First-principles data

We ran r2SCAN+rVV10 on C4H7Al3FN2O12P3 in P-1 and found that its elastic constant C44 is 13.1 GPa, its elastic constant C55 is 16.8 GPa, its elastic constant C66 is 18.8 GPa, its elastic constant C14 is 5.2 GPa, its elastic constant C15 is 8.4 GPa and its elastic constant C16 is -7.5 GPa.
We ran r2SCAN+U on Sr3NiFe2O9 in P-3m1 and found that its elastic constant C11 is 280 GPa, its elastic constant C12 is 88.3 GPa, its elastic constant C13 is 80.6 GPa, its elastic constant C33 is 282 GPa, its elastic constant C44 is 90.7 GPa and its elastic constant C14 is 8.3 GPa.
When Ta2Fe3Sn in P63/mmc is calculated with DFT (r2SCAN), the elastic constant C11 is 292 GPa, the elastic constant C12 is 105 GPa, the elastic constant C13 is 113 GPa, the elastic constant C33 is 269 GPa and the elastic constant C44 is 57.3 GPa.
We ran DFT (r2SCAN) on Ag4Au5Bi in P4/mmm (remark: elastically unstable) and found that its elastic constant C11 is 106 GPa, its elastic constant C12 is 114 GPa, its elastic constant C13 is 102 GPa, its elastic constant C33 is 133 GPa, its elastic constant C44 is 31.6 GPa and its elastic constant C66 is 54.2 GPa.
We ran DFT (r2SCAN) on CaPt2Au4 in I4/mmm and found that its elastic constant C11 is 184 GPa, its elastic constant C12 is 145 GPa, its elastic constant C13 is 105 GPa, its elastic constant C33 is 227 GPa, its elastic constant C44 is 29.8 GPa and its elastic constant C66 is 64.5 GPa.
When C14H30N8O4Pt in P-1 is calculated with r2SCAN+rVV10, the elastic constant C44 is 11.5 GPa, the elastic constant C55 is 12.7 GPa, the elastic constant C66 is 5.9 GPa, the elastic constant C14 is -0.3 GPa, the elastic constant C15 is -0.9 GPa and the elastic constant C16 is 0.8 GPa.
When Sc2RuC2 in P4/mbm is calculated with DFT (r2SCAN), the elastic constant C11 is 429 GPa, the elastic constant C12 is 97.7 GPa, the elastic constant C13 is 114 GPa, the elastic constant C33 is 398 GPa, the elastic constant C44 is 139 GPa and the elastic constant C66 is 159 GPa.
When NiPd3Ge4 in Pm is calculated with DFT (r2SCAN), the elastic constant C44 is 63.7 GPa, the elastic constant C55 is 89.2 GPa, the elastic constant C66 is 79.3 GPa, the elastic constant C15 is -1.0 GPa, the elastic constant C25 is -3.4 GPa and the elastic constant C35 is 0.2 GPa.